DFT results

BGaLi<sub>2</sub>S<sub>4</sub> (space group No. 7) by a calculation of effective masses (r2SCAN on HSE06's structure, without spin-orbit coupling) -> holes' distance to the next band at their edge 0.04 eV